Computed values

compound  symmetry  system  theory  remark  surface energy γ [J m-2]
Ba12PtAu6  Im-3  (321) surface  DFT-r2SCAN  perhaps lowered by a distortion  0.31
MoF3  R-3c  (01-12) surface  r²SCAN+rVV10  may be polar  1.16
Sc16MnAl47  I4/mmm  (101) surface  DFT-r2SCAN  -  1.38
double perovskite IrLa$_2$MgO$_6$(11$\bar{1}$) surface  -  -  DFT-r2SCAN  may be polar  1.53
KO$_4$PbV(100) surface  Pnma, #62  -  DFT-PBEsol  -  0.29
C$_2$PTi$_3$(20$\bar{2}$1) surface  P6$_3$/mmc, #194  -  DFT-r2SCAN  -  2.05
Ag$_3$F$_2$Se(103) surface  Immm, #71  -  r²SCAN+rVV10  -  0.56
Br$_{48}$Sb$_{15}$Sc(111) surface  Cm, #8  -  r²SCAN+rVV10  -  0.17
Ga$_2$OY$_4$(101) surface  I4/mmm, #139  -  DFT-r2SCAN  -  1.11
HfSSe$_2$(10$\bar{2}$) surface  P2$_1$/m, #11  -  r²SCAN+rVV10  -  0.29
Co$_3$GaZr$_2$(11$\bar{2}$2) surface  P6$_3$/mmc, #194  -  DFT-r2SCAN  -  2.13
FeGeTa(210) surface  Pnma, #62  non-spin-polarized  DFT-PBEsol  -  2.32
GdMn$_3$O$_{12}$V$_4$(110) surface  Im$\bar{3}$, #204  -  r²SCAN+rVV10  -  1.70
Zr2PtAl3  R-3m  (12-32) surface  DFT-r2SCAN  -  2.00
Al$_4$La$_3$Si$_6$(0001) surface  P$\bar{3}$m1, #164  -  DFT-r2SCAN  -  0.89
CuSb$_3$Sn$_2$(13$\bar{1}$) surface  Cc, #9  -  r²SCAN+rVV10  -  0.62
chalcopyrite As$_2$BeSn(001) surface  I$\bar{4}$2d, #122  -  r²SCAN+rVV10  -  1.08
Ba3MgTl  Pmc21  (100) surface  r²SCAN+rVV10  -  0.45
Ru$_2$WZn(210) surface  Fm$\bar{3}$m, #225  -  DFT-r2SCAN  -  3.09
Ca3Al2TiSi3O13F2  Cc  (11-1) surface  DFT-r2SCAN  perhaps lowered by a distortion  1.46
Hf2ZnN  Cmcm  (130) surface  DFT-r2SCAN  -  1.95
FeGa$_2$Mn(213) surface  I4/mmm, #139  -  DFT-r2SCAN  -  1.47
AgInS$_4$Sn(001) surface  Imma, #74  -  r²SCAN+rVV10  -  0.62
BIn$_7$Se$_{20}$(010) surface  Cm, #8  -  r²SCAN+rVV10  perhaps lowered by a distortion  0.39
Al$_{12}$Th(310) surface  I4/mmm, #139  -  DFT-r2SCAN  -  1.06
YAlC  Cmcm  (130) surface  DFT-r2SCAN  -  1.36
ordered GdIn$_{0.125}$Al$_{0.875}$O$_3$(1$\bar{1}$0) surface  P$\bar{1}$, #2  -  DFT-r2SCAN  -  1.55
Ge$_3$La$_3$Ru(001) surface  Cmcm, #63  -  DFT-r2SCAN  -  0.88
AlS$_6$Y$_3$(221) surface  Cmc2$_1$, #36  -  r²SCAN+rVV10  -  0.76
BiNiO(AsO4)  P21/c  (010) surface  r²SCAN+U  -  0.73
O$_4$RhRu(100) surface  Cmmm, #65  -  DFT-r2SCAN  -  1.29
Ca$_{23}$O$_{32}$Ti$_4$Zn(110) surface  Cmmm, #65  -  DFT-r2SCAN  -  0.71